{"compound": "gas-phase ligand-exchange reaction ScBr₃ + Ga(CH₃)₃ → Sc(CH₃)Br₂ + Ga(CH₃)₂Br", "method": "collision-limit rate theory on ωB97M-V//ωB97X-D3(BJ)", "remark": "not checked against measurements; no saddle was found, and the real rate may be far lower", "log10 of an upper bound on the fraction of collisions that lead to reaction at 100 °C in the high-pressure limit": -6.1, "log10 of an upper bound on the fraction of collisions that lead to reaction at 200 °C in the high-pressure limit": -4.5, "log10 of an upper bound on the fraction of collisions that lead to reaction at 300 °C in the high-pressure limit": -3.5, "log10 of an upper bound on the fraction of collisions that lead to reaction at 400 °C in the high-pressure limit": -2.7}
{"compound": "gas-phase dissociative electron attachment e⁻ + PtCpMe3 → PtCpMe2⁻ + CH3", "method": "PBE0-D3(BJ)//ωB97X-D3(BJ)", "remark": "not checked against measurements", "thermochemical onset at 0 K [eV]": 0.63}
{"compound": "bond scission in NbI₅* yielding NbI₄* + I* on Si-terminated NbSi₂(10-12) after adsorption of an additional 13.7 Si atoms nm⁻²", "system": "1.53 nm² of surface per periodic cell", "method": "RPBE//rev-vdW-DF2", "remark": "the layer has a lower arrangement that the search missed; the barrier may be too high, as the path starts above the reactants' lowest state; no saddle was found on the path", "highest energy on the proposed pathway, relative to the vapor-phase reactant [eV]": -0.26, "shift in the gas-referenced energy maximum of the proposed path relative to the clean surface [eV]": 0.98}
{"compound": "slab model of the monoclinic HfO₂ (001) surface (P21/c, free-standing, 6 cation layers)", "system": "unpassivated slab, 2×1 in-plane supercell, 1 Ca in place of Hf and 1 missing O per 53 Å², dopants in the second cation plane", "method": "r2SCAN+rVV10", "remark": "not checked against measurements; includes a lasting rearrangement of the host; includes a move of the O vacancy to the surface; the k-mesh can miss a band edge", "IE (dopant-side face) [eV]": 7.19, "ionization potential on the side away from the dopants [eV]": 7.42, "E_EA at the dopant-side face [eV]": 3.01, "electron affinity χ on the far side of the film [eV]": 3.24, "calculated band gap (counting any surface states) [eV]": 4.18}